{"formula": "CdTe", "sg": "#216", "case": "strained along the (110) plane normal, no lateral cell relaxation", "xc": "DFT-r2SCAN", "length of the most stretched Cd–Te bond at 15% tensile strain [Å]": 3.084}